MACE-MPA-0 (machine-learned potential) run on SrAg3Al2 (P6/mmm), +3% uniaxial strain along [0001] finished: energy relative to the unstrained cell = 4.094 meV/atom, uniaxial stress, positive in tension = 2.064 GPa
PBEsol run on Mo₂PdNiSi₂ (F-43m, no. 216) finished: volume = 15 Å³ per atom
PBEsol run on Lu₆TaO₁₂ (R-3, no. 148), under biaxial strain of -2% in the (0001) plane finished: density of states within about 0.4 eV of the Fermi level = 0.439 states/eV per atom, energy relative to the unstrained cell = 11.69 meV/atom, mean in-plane stress, positive in tension = -7.299 GPa
r2SCAN run on RuRhP (F-43m) finished: density of states within about 0.2 eV of the Fermi level = 0.932 states/eV per atom, mean Fermi velocity = 4.808 10⁵ m/s, shear modulus (Hill average) = 71.34 GPa, Young's modulus (Hill average) = 195.7 GPa, elastic constant C11 = 493.1 GPa, elastic constant C12 = 133.2 GPa
r2SCAN+D3(BJ) run on Na2H16SO12 (P-1), +2.25% biaxial strain in the (001) plane, other dimensions held (remark: doubtful: the cell isn't fully relaxed) finished: mean electron mass = 0.52 electron masses
PET-MAD-S 1.6 (machine-learned potential) run on Ga₅Sb₃Se₃ (Pmm2, no. 25) finished: bulk modulus = 35 GPa
MS1 run on Sc₃IrZn₂ (I4/mmm, no. 139), I4/mmm ordered phase, 67% dissimilar pairs finished: density of states within about 0.4 eV of the Fermi level = 0.530 states/eV per atom
WC run on Ni₄HfSi₃ (Cmm2, no. 35) finished: density of states within about 0.2 eV of the Fermi level = 0.385 states/eV per atom